First-principles data

1. rhombohedral Ca₃Pd₇B₂ (R-3m): r2SCAN meta-GGA mean Bader basin volume (Ca) 13.8 Å³, mean Bader basin volume (Pd) 20.4 Å³, mean Bader basin volume (B) 7.4 Å³
2. cubic Ra₆PuO₈ (Fm-3m): r²SCAN+U net moment 0.27 μB per atom
3. cubic LiTiCoH₆ (F-43m): HSE06 hybrid DFT computed band gap 0.17 eV
4. orthorhombic Rb₂PbSnO₄ (Pmn2₁): r2SCAN meta-GGA energy of formation -1.56 eV per atom